Simulation summary

Task: estimate the PBEsol result for the point defect Pb(In) in tetragonal Ag6InSn (P4/mmm, No. 123) (substituted fraction x = 1/4).
Answer: cell parameter a 4.184 Å, c 8.281 Å, ⟨d⟩ from the doped site to its 12 NNs 2.990 Å and change in cell volume per atom 1.088 %